DFT results

amorphous Ga-Zn-O with Ga:Zn = 1:5, Zn atom (neighbours O at 1.89, 1.92 and 1.97 Å; nearest metal Zn at 2.82 Å; 2.06 Å from the defect) at an O vacancy (charge +2; the missing O was bonded to 4 Zn; nearest metals Zn at 2.1 Å, Zn at 2.4 Å, Zn at 2.6 Å, Zn at 3.0 Å and Ga at 3.2 Å) by DFT (r2SCAN) (remark: not checked against measurements; a learned potential made the glass; includes a lasting rearrangement of the glass; without the cell's charged background, about 0.2 eV higher per unit of positive charge; with the core hole its sign may differ) => initial-state ΔBE(Zn 1s) vs. the Zn mean in the defect-free film 1.08 eV, initial-state Zn 1s core-level binding energy shift relative to the same atom in the defect-free structure 1.26 eV